DFT results

- Ti2ZrC3 in P-3m1: DFT-PBEsol resistivity at 300 K 15 μΩ cm
- Ta2GeSi3 in P4mm: DFT-PBEsol resistivity at 300 K 10 μΩ cm [expt.: TaGe0.5Si1.5 (alloy, P6222): resistivity 73 μΩ cm (298 K)]